{"formula": "Y2SbTe", "sg": "P4/mmm, #123", "xc": "hybrid DFT (HSE06)", "bulk modulus [GPa]": 66}